DFT results

r2SCAN shifted to the HSE06 gap run on Lu4Zr3O12 [P-1] finished: refractive index n at 53° from [010] (λ = 589 nm) = 2.02, real part of the refractive index at 589 nm with the electric field 35° off the a axis = 2.05, refractive index n at 37° from [010] (λ = 589 nm) = 2.06
r2SCAN meta-GGA run on Sr2Zn3Ge [Fmmm] finished: EFG Vzz (Ge) = -1.35 ×10²¹ V/m², asymmetry parameter η of the Ge EFG tensor = 0.02, magnitude of CQ(Ge) = 6.42 MHz, highest pure quadrupole resonance frequency of germanium = 1.07 MHz
r2SCAN meta-GGA run on PtPd2Sr2 [Immm] finished: ωp = 2.89 eV, vF,rms = 5.28 ×10⁵ m/s, resistivity–mean free path product (ρλ) = 33.0 ×10⁻¹⁶ Ω m², minimum plasma energy ħω_p = 2.31 eV, maximum plasma frequency = 3.38 eV, product of resistivity and electron mean free path along the most favourable axis = 24.4 ×10⁻¹⁶ Ω m²
r2SCAN+rVV10 run on C9H6N2O2S [P-1] finished: EFG Vzz (S) = -18.9 ×10²¹ V/m², asymmetry parameter η of the S EFG tensor = 0.95, magnitude of CQ(S) = 31.7 MHz, highest pure quadrupole resonance frequency of sulfur = 18.1 MHz